Simulation summary

Ag2HgSnSe2S2 (C2, #5); the study of doping limits (r2SCAN+rVV10, against HSE06's band edges); n-type dopability limit below the conduction-band minimum (CBM): -0.05 eV; p-type Fermi-level pinning energy above the valence-band maximum: 0.29 eV; larger of the doping-limit offsets EC − E_lim(n) and E_lim(p) − EV: 0.29 eV
BiAlO3 (P21/c, #14); r2SCAN+rVV10; incompressibility: 68 GPa
LuGa3 (P63/mmc); r2SCAN; computed energy gap: 0.0 eV; vs experimental value: LuGa3 (Pm-3m): band gap 0 eV (a metal, no gap)
SrTaO3 (Pnma, #62); r2SCAN; net spin moment: 0.0 Bohr magnetons per atom
Mg5Zn2O7 (C2/m, #12); HSE06; ΔHf: -2.4 eV per atom
Zr5Ge3 (P63/mcm), interstitial He; r2SCAN; binding energy for single-He insertion: -2.02 eV; ΔV on adding one He atom: 4.7 Å³; He-induced change in net cell magnetic moment (one atom added): 0.00 μ_B
CsCuMo3O10 (P21/m, #11); r2SCAN+U; ΔHf: -1.9 eV per atom
MgTiV4O9 (P-3), (01-11) surface; r2SCAN; surface formation energy: 1.4 J/m²
Li5TiN3 (Imm2, #44), (010) face; r2SCAN; ionization energy: 3.6 eV
NiVTcO7 (R-3, #148); r2SCAN+U+rVV10; atomic volume: 12 A^3/atom
Ac2O2S (P-3m1); r2SCAN+rVV10; ΔHf: -3.5 eV per atom
Al2HfO5 (Cmcm); HSEsol; net spin moment: 0.0 Bohr magnetons per atom
Rb2Ti2O5 (rubidium dititanate) (P-43m, #215); r2SCAN; net spin moment: 0.0 Bohr magnetons per atom
NbZnAl2 (P4/mmm, #123), compare: mixture; RPBE; V_RPBE: 15.95 A^3/atom; energy of formation E_f at the RPBE level: -0.272 eV per atom
Co2TaGa (Fm-3m), (111) surface; r2SCAN; surface formation energy: 2.8 J/m²
NaLi2Sb (Fm-3m, #225); r2SCAN+rVV10; atomic volume: 19 A^3/atom
Nb (columbium) (P6/mmm, #191); r2SCAN; incompressibility: 171 GPa; vs experimental value: Nb (Im-3m): bulk modulus 170 GPa (polycrystal, 293 K)
Zr6O11 (Pmm2, #25), (001) face; r2SCAN (remark: may be polar); surface formation energy: 1.5 J/m²
ordered Cs3In0.5Ga0.5Nb4W4O24 (P1, #1), non-spin-polarized; r2SCAN+U; atomic volume: 16 A^3/atom
Y2Si3 (Amm2, #38), (113) face; r2SCAN+rVV10; surface formation energy: 1.1 J/m²
La7Ni8ScO16(O2)8 (P1); r2SCAN+U; calculated density: 5.48 g/cc
V36Au12C25 (P31m, #157), compare: mixture; RPBE against the same mixture relaxed again; RPBE reaction energy for formation from the competing phases: -2 meV per atom
ScHf (P-6m2, #187); r2SCAN; net spin moment: 0.0 Bohr magnetons per atom
PbCu16Si7O24 (Pm); B3LYP; computed energy gap: 1.6 eV
CdInAlGeN4 (Pc, #7); G0W0@r2SCAN (with r2SCAN's spin-orbit coupling added); computed smallest direct gap from G0W0 with spin-orbit coupling: 2.79 eV; computed G₀W₀+SOC gap difference Eg(direct) − Eg(fundamental): 0.08 eV
ZnB2O4 (I-42d); r2SCAN; modulus of elasticity in shear: 95 GPa; tensile modulus: 242 GPa
ordered NaAlSiTeSe2.5S0.5 (P1, #1); derived from HSE06, and from the study of doping limits (r2SCAN+rVV10, against HSE06's band edges); doping-limit window width: 0.68 eV
Li2MoTe2 (R-3c, #167); r2SCAN+rVV10; incompressibility: 31 GPa
MnPd4 (I4/m, #87); r2SCAN; largest atomic magnetic moment: 4.21 μ_B; Js: 0.00 T; spin polarization ratio at the Fermi energy (absolute value): 0.00 %; energy by which FM order is favored over the best competing order: -38 meV per magnetic atom
BaRhSi (P213, #198); r2SCAN; incompressibility: 73 GPa
W2SbAs3S4 (Pc, #7); HSE06+D3; computed energy gap: 0.9 eV
Ta4PtZn2 (P6/mmm, #191), (10-10) face; r2SCAN; surface formation energy: 2.4 J/m²